{"compound": "Ca2BiSbO6", "space_group": "P21/c", "method": "HSE06", "calculated energy gap [eV]": 3.57}
{"compound": "pyrochlore La2Hf2O7", "space_group": "Fd-3m", "system": "interstitial Cu", "method": "r²SCAN, against HSE06's band edges", "donor level below the CBM [eV]": 1.42, "acceptor ionization energy ΔEA from the valence band edge [eV]": 4.57, "deepest defect transition level, from the nearer of the VBM and CBM [eV]": 1.80}
{"compound": "Co5Ga", "space_group": "C2/m", "system": "(1 1 -2) slab", "method": "r2SCAN", "surface energy γ [J/m²]": 1.97}
{"compound": "Zn3BN3", "space_group": "P6_3/mmc", "system": "(11-20) slab", "method": "r2SCAN", "surface energy γ [J/m²]": 1.10}
{"compound": "Cd2Zn5Cl12", "space_group": "P1", "method": "r²SCAN+rVV10", "calculated energy gap [eV]": 1.59}
{"compound": "Ba4SiTeSe", "space_group": "I2_12_12_1", "system": "(0 0 1) slab, slab: large", "method": "the study of adsorption in HSE06+D4 (starting from r²SCAN+rVV10's structures)", "remark": "at this coverage", "HSE06+D4 adsorption energy of hydrogen [eV]": -0.49}
{"compound": "La2Pb5Sn3", "space_group": "P4/mmm", "method": "r2SCAN", "net magnetization [μ_B/atom]": 0.00}
{"compound": "Al (aluminum)", "space_group": "P4_132", "system": "(1 1 0) slab", "method": "RPBE", "O adsorption energy (RPBE) [eV]": -1.44}